Simulation summary

crystal & system & theory & remark & absolute IR intensity A per cell (E-field perpendicular to the surface) [km/mol] \\
\hline
α-cristobalite SiO2(101) with 4.9 single silanols per nm² & band of the Si-O stretch of OH bonded to Si (2 modes per cell) at the reacting site after the step O-MoCl4* + H2O → O-MoCl3(OH)* + HCl (earlier: MoCl5 binds at O-H and loses Cl as HCl), 1.6 nm² cell & r²SCAN+rVV10 & not checked against measurements; the product may have lower forms & 42 \\